Calculated properties

CaLaAuCu (F-43m), neutral Au-on-La antisite, 32-atom cell
functional: HSE03
electronic DOS in a window of about ±0.4 eV centered on the Fermi energy: 0.586 states/eV per atom

Mo3Al8 (#12), Li_Al center (site 4 of 4), site fraction 1/24
functional: HSE06 hybrid DFT
electronic DOS in a window of about ±0.4 eV centered on the Fermi energy: 0.188 states/eV per atom

HfTi3Al2 (#164), vanadium substitutional on hafnium, site fraction 1/6
functional: r2SCAN+SOC
electronic DOS in a window of about ±0.4 eV centered on the Fermi energy: 0.917 states/eV per atom

La2Ir2Cu (#12), neutral Cu_Ir center, periodic cell with 30 atoms
functional: r2SCAN meta-GGA
electronic DOS in a window of about ±0.4 eV centered on the Fermi energy: 0.592 states/eV per atom

Y2PtSi3 (#191), As_Si center, site fraction 1/12
functional: AM05
electronic DOS in a window of about ±0.4 eV centered on the Fermi energy: 0.332 states/eV per atom

Ti5Te4 (I4/m), neutral Te vacancy, 27-atom cell
functional: r2SCAN meta-GGA
electronic DOS in a window of about ±0.4 eV centered on the Fermi energy: 0.950 states/eV per atom

TiRh3 (#221), Ga_Ti center, site fraction 1/8
functional: r2SCAN+SOC
electronic DOS in a window of about ±0.4 eV centered on the Fermi energy: 0.824 states/eV per atom

Au5CuBi (#123), Ge_Bi center, site fraction 1/4
functional: r2SCAN+SOC
electronic DOS in a window of about ±0.4 eV centered on the Fermi energy: 0.348 states/eV per atom

TiCoNi2Al4 (#123), neutral H_i center, periodic cell with 32 atoms
functional: MS0
electronic DOS in a window of about ±0.4 eV centered on the Fermi energy: 0.504 states/eV per atom

SnGe3 (P3m1), neutral Sn-on-Ge antisite (site 5 of 6), 32-atom cell
functional: DFT (PBEsol)
electronic DOS in a window of about ±0.4 eV centered on the Fermi energy: 0.173 states/eV per atom

HfNbCoSi2 (C2/m), Ge substituting for Si (next to 3 Co, 4 Hf, 1 Nb and 1 Si), 1 in 12
functional: MS1
electronic DOS in a window of about ±0.4 eV centered on the Fermi energy: 0.545 states/eV per atom

Ta10Nb2Ru3 (#8)
functional: HISS
electronic DOS in a window of about ±0.4 eV centered on the Fermi energy: 0.498 states/eV per atom

CaCu2O3 (#59), Sb_Ca center, site fraction 1/8
functional: HISS
electronic DOS in a window of about ±0.4 eV centered on the Fermi energy: 0.179 states/eV per atom

AgAuTe (#12)
functional: DFT (PBEsol)
electronic DOS in a window of about ±0.4 eV centered on the Fermi energy: 0.222 states/eV per atom

YRuGa5 (#123)
functional: r2SCAN meta-GGA
electronic DOS in a window of about ±0.4 eV centered on the Fermi energy: 0.319 states/eV per atom

Ca2LaN2 (#166)
functional: r2SCAN+D3(BJ)
electronic DOS in a window of about ±0.4 eV centered on the Fermi energy: 0.173 states/eV per atom

Ti4Ru2NiAl9 (P4mm), Mn substituting for Ti (site 4 of 4), 1 in 8
functional: DFT (PBEsol)
electronic DOS in a window of about ±0.4 eV centered on the Fermi energy: 0.696 states/eV per atom
spin polarisation near the Fermi level: -5.11 %
total spin moment ms of the cell: 2.062 μB
max. atomic spin moment ms: 2.683 μB

Ir3Si (#140), Al_Ir center (13-fold site), site fraction 1/24
functional: DFT (PBEsol)
electronic DOS in a window of about ±0.4 eV centered on the Fermi energy: 0.543 states/eV per atom

CaLaAl2Si2 (P-3m1), Na substituting for Ca, 1 in 4
functional: HISS
electronic DOS in a window of about ±0.4 eV centered on the Fermi energy: 0.334 states/eV per atom

mitrofanovite Pt3Te4 (#166), Pd_Pt center (next to 6 Te), Pd doping level: 8.33%
functional: r2SCAN+D3(BJ)
electronic DOS in a window of about ±0.4 eV centered on the Fermi energy: 0.323 states/eV per atom

Nb4NiP (#124), neutral P_Ni center, periodic cell with 24 atoms
functional: r2SCAN meta-GGA
electronic DOS in a window of about ±0.4 eV centered on the Fermi energy: 0.739 states/eV per atom

Zr3AuC (Cmcm)
functional: DFT (PBEsol)
electronic DOS in a window of about ±0.4 eV centered on the Fermi energy: 0.668 states/eV per atom

Y4PdGa12 (#229)
functional: HSE06 hybrid DFT
remark: doubtful
electronic DOS in a window of about ±0.4 eV centered on the Fermi energy: 0.201 states/eV per atom

NbB (#141)
functional: r2SCAN meta-GGA
electronic DOS in a window of about ±0.4 eV centered on the Fermi energy: 0.257 states/eV per atom